DFT results

the potassium magnesium sulfide K2MgS2 [Ibam] was studied in HSE, where its calculated direct band gap equals 4.15 eV. K2PoI6 [P4_2/m] was studied in r²SCAN+rVV10, where its crystallographic density Dx equals 4.18 g cm⁻³ and its E_coh equals 2.33 eV per atom. Within r²SCAN, the cesium copper iron chloride Cs2CuFeCl6 [Imm2] is found to have a crystallographic density Dx of 3.74 g cm⁻³ and an E_coh of 3.31 eV per atom. the potassium manganese sulfide KMnS2 [I-42d] was studied in r²SCAN, where its highest magnetic moment on any atom equals 3.38 μ_B, its magnetization equals 0.00 T and its energy of the lowest non-ferromagnetic order relative to the ferromagnetic state equals -22 meV per magnetic atom. the bismuth zirconium fluoride BiZrF7 [Cmcm] was studied in HSE, where its calculated direct band gap equals 6.58 eV. Within r²SCAN+rVV10, RbAgBi2Se4 [Cmc21] is found to have a net spin moment of 0.00 Bohr magnetons per atom. Ca3AsBr3 [Pm-3m] was studied in HSE, where its calculated direct band gap equals 2.53 eV. Within GGA-PBE, CsCrON [Imma] is found to have a highest magnetic moment on any atom of 1.17 μ_B, a magnetization of 0.00 T, an abs(P(EF)) of 0.0 % and an energy of the lowest non-ferromagnetic order relative to the ferromagnetic state of -41 meV per magnetic atom. the manganese vanadium oxide MnV2O5 [C2/c] was studied in PBE+U, where its highest magnetic moment on any atom equals 4.16 μ_B, its magnetization equals 0.92 T and its energy of the lowest non-ferromagnetic order relative to the ferromagnetic state equals 7 meV per magnetic atom. Rb6Te2O9 [C2/c] was studied in r²SCAN, where its ΔEf equals -1.56 eV per atom. xenotime yttrium phosphate [I4_1/amd] was studied in GGA-PBE, where its crystallographic density Dx equals 4.14 g cm⁻³, its decomposition energy ΔEd (compound minus competing phases) equals -154 meV atom⁻¹ and its E_coh equals 6.38 eV per atom. Measurements on YPO4 (I41/amd) find a density of 4.307 g/cm³ (xenotime (zircon type), 299 K, X-ray density, X-ray diffraction). Within DD-r²SCANH, lithium aluminum disulfide (LiAlS2) [Pna2_1] is found to have a difference between the lowest direct and fundamental band gaps (E_dir − Eg) in DD-r2SCANH of 0.13 eV.